Computed values

CoAsO4 (C2/m, No. 12), ultrathin sheet, 1 layer; r²SCAN+D3(BJ); cleavage energy Ecl 0.34 J/m2
3R-InSe, ultrathin sheet, 1 layer; r²SCAN+D3(BJ); cleavage energy Ecl 0.25 J/m2
Na2HfI6 (R-3, No. 148), ultrathin sheet, 1 layer; PET-OMat-S+D3(BJ) (machine-learned potential); cleavage energy Ecl 0.21 J/m2
TaMoS4 (Pmma), sheet, 1 layer; r²SCAN+D3(BJ); cleavage energy Ecl 0.46 J/m2
WMo2ReSe8 (Pm), sheet, 2 layers; rVV10; cleavage energy Ecl 0.52 J/m2
PbZnTe2 (P3m1, No. 156), ultrathin sheet, 1 layer; PET-OMAD-S+D3(BJ) (machine-learned potential); cleavage energy Ecl 0.52 J/m2
Mg2NiBr6 (C2/m, No. 12), ultrathin sheet, 2 layers; PET-OMat-S+D3(BJ) (machine-learned potential); cleavage energy Ecl 0.23 J/m2
Sb2AsS2 (C2/m), sheet, 1 layer; r²SCAN+D3(BJ); cleavage energy Ecl 0.53 J/m2